DFT results

* Sr2Ag3 (space group Cmcm): phonons alone in r2SCAN, at 300 K conduction-electron mean free path at 300 K calculated with r2SCAN plus any correction for spin-orbit interaction 12.6 nm, r2SCAN electron-phonon resistivity at 300 K, SOC-corrected where applicable 16.46 uOhm cm
* hexagonal Ge3 Zr5 (space group No. 193): phonons alone in r2SCAN, at 300 K conduction-electron mean free path at 300 K calculated with r2SCAN plus any correction for spin-orbit interaction 6.3 nm, r2SCAN electron-phonon resistivity at 300 K, SOC-corrected where applicable 44.06 uOhm cm
* rhombohedral Ga2 S4 Sc1 (space group No. 166): phonons alone in r2SCAN, at 300 K conduction-electron mean free path at 300 K calculated with r2SCAN plus any correction for spin-orbit interaction 2.7 nm, r2SCAN electron-phonon resistivity at 300 K, SOC-corrected where applicable 120.44 uOhm cm
* hexagonal Ni1 Si3 Sr2 (space group No. 189): phonons alone in r2SCAN, at 300 K conduction-electron mean free path at 300 K calculated with r2SCAN plus any correction for spin-orbit interaction 6.0 nm, r2SCAN electron-phonon resistivity at 300 K, SOC-corrected where applicable 35.84 uOhm cm